Calculated properties

When the (001) surface of rock-salt KBr (Fm-3m) (16.4 Å film) is calculated with HSE06, the share of 589 nm light that the free film absorbs is 0.000 % and the share of 193 nm light that the free film absorbs is 3.848 %. When a N-on-C substitution (NC) (site 4 of 4) in Ti<sub>2</sub>TaNbC<sub>4</sub> (Pmm2) (1-in-16 replacement) is calculated with mBEEF, the density of states within about 0.4 eV of the Fermi level is 0.285 states/eV per atom. We ran PET-OMat-S (machine-learned potential) on Cu<sub>2</sub>RhSe<sub>4</sub> (P2/m) and found that its bulk modulus is 71 GPa. We ran r²SCAN on a Si-on-N substitution (SiN) (site 2 of 5) in Sc<sub>7</sub>InN<sub>8</sub> (Pmmm) (1-in-16 replacement) and found that its lattice constant a is 3.225 Å, its lattice constant b is 4.588 Å, its lattice constant c is 13.03 Å, its mean distance from the doped site to its 6 nearest neighbours is 2.486 Å and its change in volume per atom is 4.439 %. When a neutral O vacancy (site 1 of 4) in LaTi2AlO6 (Pmc21) (40-atom cell, from the pure elements) is calculated with PBEsol, the defect formation energy is 5.42 eV. We ran HSE06 on NiRu2Cu2Al5 (Cm) and found that its energy of formation is -0.42 eV/atom. We ran r²SCAN on the (001) surface of Ti5Nb2 (C2/c) (8.0 Å film) and found that its surface energy is 2.23 J/m2. When the PbBrI (1 1 0) surface (Pnma) (thickness t = 10.0 Å) is calculated with HSEsol, the electron affinity is 3.28 eV. When Sc<sub>6</sub>PtSe<sub>2</sub> (P-62m) is calculated with r²SCAN, the lattice constant a is 7.514 Å, the lattice constant c is 3.718 Å, the density is 5.688 g/cm³, the mean distance to the nearest neighbour is 2.805 Å and the shortest distance between two atoms is 2.674 Å. We ran r2SCAN+SOC on the (111) surface of L12 YPd3 (Pm-3m) (9.4 Å film) and found that its surface energy is 1.51 J/m2. When CoNiCu<sub>3</sub> (Cm) is calculated with HSE06, the net moment is 0.58 μB/atom. We ran HSE06 on a Sr-on-Y substitution (SrY) in ThSi2-type YSi<sub>2</sub> (I4<sub>1</sub>/amd) (1-in-10 replacement) and found that its density of states within about 0.4 eV of the Fermi level is 0.359 states/eV per atom. We ran PBEsol on a La-on-Ta substitution (LaTa) in beta-TaNO (P2<sub>1</sub>/c) (1-in-8 replacement) and found that its substitution energy is 2.72 eV. We ran PBEsol on the (010) surface of Ag2HgGeSSe3 (Cm) (4.1 Å film) and found that its surface energy is 0.40 J/m2. We ran PBEsol on the IrSi (1 0 0) surface (P2<sub>1</sub>/c) (thickness t = 8.4 Å) and found that its density of states within about 0.2 eV of the Fermi level is 0.463 states/eV per atom. When a neutral vacant Zr site (VZr) (site 2 of 2) in Zr<sub>4</sub>AlC<sub>2</sub>Sb (P-6m2) (pure-element reservoirs, 32-atom supercell) is calculated with PET-MAD-S 1.6 (machine-learned potential), the defect formation energy is 5.05 eV. When a Cl-on-Br substitution (ClBr) in NbBr<sub>2</sub>I<sub>2</sub> (Immm) (1-in-12 replacement) is calculated with HSE06+D3(BJ), the calculated widest gap near the Fermi level is 1.765 eV and the calculated gap between filled and empty levels is 1.765 eV. We ran HSE06 on MgCdSeTe (R3m) and found that its lattice constant a is 4.434 Å, its lattice constant c is 21.77 Å, its density is 4.615 g/cm³, its mean distance to the nearest neighbour is 2.688 Å and its shortest distance between two atoms is 2.650 Å. We ran PBEsol on the (100) surface of Au3Ge2 (P-1) (9.8 Å film) and found that its mean distance to the nearest neighbour is 2.600 Å, its distance between the film's outermost nuclei is 8.395 Å and its shortest distance between two atoms is 2.566 Å. When Li<sub>2</sub>BrI (I-42d) is calculated with LDA, the elastic Debye temperature is 137.3 K. When HfTiIr4Zn2 (P4/mmm) is calculated with r²SCAN, the lattice constant a is 4.362 Å and the lattice constant c is 6.192 Å. When Nb substituting for Ta in HfTiTa2Ge2 (I4mm) (1 in 10) is calculated with PBEsol, the density of states within about 0.4 eV of the Fermi level is 0.538 states/eV per atom. When the NiGaF<sub>6</sub> (10-10) surface (R-3) (thickness t = 7.1 Å) is calculated with PBEsol, the surface energy is 0.56 J/m2. When RbInBiH (P3m1) is calculated with LAK, the calculated band gap is 0.26 eV. We ran LDA+SOC on Rh2Zn (I4/mmm) and found that its density of states within about 0.2 eV of the Fermi level is 1.265 states/eV per atom and its mean Fermi velocity is 2.739 10⁵ m/s. When a neutral Ga antisite on the Sc site (GaSc) (site 1 of 2) in Sc<sub>2</sub>In<sub>3</sub>GaN<sub>6</sub> (P3m1) (36 atoms/cell) is calculated with HSE06, the mean outward shift of the defect site's first shell of neighbours is -0.057 Å and the largest shift of a host atom is 0.078 Å. We ran HISS on the zircon-type EuCrO<sub>4</sub> (1 1 0) surface (thickness t = 7.7 Å) and found that its electron affinity is 5.55 eV. We ran HISS on a sheet of YI<sub>3</sub> and found that its calculated widest gap near the Fermi level is 3.227 eV and its calculated gap between filled and empty levels is 3.227 eV. When BaSr (P-3m1) is calculated with r²SCAN, the density of states within about 0.2 eV of the Fermi level is 1.514 states/eV per atom and the mean Fermi velocity is 2.196 10⁵ m/s. We ran GFN1-xTB (tight binding) on 3R-WSe<sub>2</sub> (remark: doubtful: it relaxed to a cell whose proportions differ from the given one's by over 8%) and found that its calculated band gap is 1.32 eV. When WSe2 (2H, P63/mmc) is measured, the band gap is 1.2 eV (bulk, indirect). We ran HSE12s on the Hf<sub>4</sub>FeSi (1 0 1) surface (P4/mcc) (thickness t = 8.2 Å) (remark: doubtful: it includes the strain energy of another functional's geometry) and found that its surface energy is 2.01 J/m2. We ran PBEsol on a (110) film of Mn<sub>2</sub>Fe<sub>3</sub>Co<sub>2</sub> (~11 Å thick, indexed on the ordered crystal's axes, outermost Co replaced by Pd) and found that its density of states within about 0.2 eV of the Fermi level is 1.324 states/eV per atom, its spin polarisation near the Fermi level is 0.19 % and its largest spin moment on one atom is 2.644 μB.